First-principles data

formula & system & functional & remark & segregation energy from an interstitial site in bulk MoSi2 (negative if bound) (most stable site) [eV] \\
\hline
interstitial O at the coincidence interface of tetragonal MoSi2(110) with Ru(0001) & one solute atom per 1.24 nm², with Ru strained 1.6% and 1.3% to fit a 7:19 surface-cell match at 4.2° rotation & r2SCAN & not checked against measurements; an idealized interface, with no sites tried inside the Ru & -1.62 \\
interstitial C at the coincidence interface of tetragonal MoSi₂(110) with Ti-terminated TiN(111) & one solute atom per 0.71 nm², with TiN strained 0.9% and 0.6% to fit a 4:9 surface-cell match at 0.1° rotation & PBEsol & not checked against measurements; an idealized interface, with no sites tried inside the TiN & -3.51 \\
interstitial F at the (211) twin boundary in C11b MoSi₂ & 1 solute atom per 0.85 nm² & PBEsol & not checked against measurements & -3.12 \\
B interstitial at the coincidence interface between tetragonal MoSi₂(110) and Ta-terminated TaN(0001) (WC structure) & one solute atom per 0.71 nm², with TaN strained 2.8% and 2.5% to fit a 4:9 surface-cell match at 0.1° rotation & PBEsol & not checked against measurements; an idealized interface, with no sites tried inside the TaN & -2.13 \\